{"formula": "Cu3PSSe3", "sg": "Cm", "xc": "PBEsol", "wavenumber of the lowest-lying optical phonon at the Brillouin zone centre (negative if imaginary) [cm^-1]": 50.68}
{"formula": "As2AuIn3S2", "sg": "P-4m2", "xc": "PET-MAD-S 1.6 (machine-learned potential)", "wavenumber of the lowest-lying optical phonon at the Brillouin zone centre (negative if imaginary) [cm^-1]": -41.54}
{"formula": "SrPb2Te3", "sg": "P-3m1", "xc": "vdW-DF2", "wavenumber of the lowest-lying optical phonon at the Brillouin zone centre (negative if imaginary) [cm^-1]": 37.26}
{"formula": "AlCo4Fe2Si", "sg": "P4/nmm", "xc": "SevenNet-l3i5 (machine-learned potential)", "wavenumber of the lowest-lying optical phonon at the Brillouin zone centre (negative if imaginary) [cm^-1]": -75.38}
{"formula": "Ru4V5W", "sg": "P4/mmm", "xc": "MACE-MPA-0 (machine-learned potential)", "wavenumber of the lowest-lying optical phonon at the Brillouin zone centre (negative if imaginary) [cm^-1]": 63.36}
{"formula": "PdPtSi2", "sg": "P4mm", "xc": "PBEsol", "wavenumber of the lowest-lying optical phonon at the Brillouin zone centre (negative if imaginary) [cm^-1]": 118.4, "589 nm reflectivity [%]": 48.20, "real part of the complex refractive index at 589 nm": 3.838, "absorption index k at 589 nm": 2.497, "real part of the complex refractive index at 193 nm": 1.959, "absorption index k at 193 nm": 2.328}
{"formula": "Ni2Si2Ta", "sg": "I4/mmm", "xc": "SevenNet-l3i5 (machine-learned potential)", "wavenumber of the lowest-lying optical phonon at the Brillouin zone centre (negative if imaginary) [cm^-1]": 107.7}
{"formula": "BaO5Sr4", "sg": "I4/m", "xc": "rigid-ion Morse (force field)", "wavenumber of the lowest-lying optical phonon at the Brillouin zone centre (negative if imaginary) [cm^-1]": 97.77}
{"formula": "AsCd2P3PbSn", "sg": "P1", "xc": "MACE-MPA-0 (machine-learned potential)", "wavenumber of the lowest-lying optical phonon at the Brillouin zone centre (negative if imaginary) [cm^-1]": 42.23}
{"formula": "In3AlN3Sb", "sg": "Pm", "xc": "PET-MAD-S 1.6 (machine-learned potential)", "wavenumber of the lowest-lying optical phonon at the Brillouin zone centre (negative if imaginary) [cm^-1]": 54.75}
{"formula": "Sc2FeCo3", "sg": "R-3m", "xc": "r2SCAN", "remark": "doubtful", "wavenumber of the lowest-lying optical phonon at the Brillouin zone centre (negative if imaginary) [cm^-1]": 169.7}
{"formula": "Nb2O9Sr3Ti", "sg": "P-3m1", "xc": "PBEsol", "wavenumber of the lowest-lying optical phonon at the Brillouin zone centre (negative if imaginary) [cm^-1]": 90.49}
{"formula": "Mg4RbSb3", "sg": "P4/mmm", "xc": "SevenNet-0 (machine-learned potential)", "wavenumber of the lowest-lying optical phonon at the Brillouin zone centre (negative if imaginary) [cm^-1]": 32.42}
{"formula": "BCaRu2Si2", "sg": "P4/mmm", "xc": "PET-OMAD-S (machine-learned potential)", "wavenumber of the lowest-lying optical phonon at the Brillouin zone centre (negative if imaginary) [cm^-1]": 112.4}
{"formula": "La2O4RbTl", "sg": "P-6m2", "xc": "optB88-vdW", "wavenumber of the lowest-lying optical phonon at the Brillouin zone centre (negative if imaginary) [cm^-1]": 32.05}
{"formula": "Cd2Hg3Te5", "sg": "I-4m2", "xc": "WC", "wavenumber of the lowest-lying optical phonon at the Brillouin zone centre (negative if imaginary) [cm^-1]": 20.03}